Calculated properties

At the RPBE level, Co diffusion along the (21-31) twin boundary in hcp Ru (remark: the same calculation in r2SCAN missed its lab check) shows a relative energy of substitutional Co, referenced to the most stable Co state there of 0.00 eV, a ΔE(Co_Ru–V_Ru) vs. the lowest-energy Co configuration there of 1.42 eV and an energy penalty for Co as an interstitial or interstitialcy relative to its most stable state there of 0.84 eV.